Mg [Im-3m] / PET-OMat-S (machine-learned potential) / E − E(R3̄m) 22.04 meV per atom
MgSnZn₂O₄ [C2/m], 8 GPa / r2SCAN meta-GGA / average volume per atom 11.0 Å³ per atom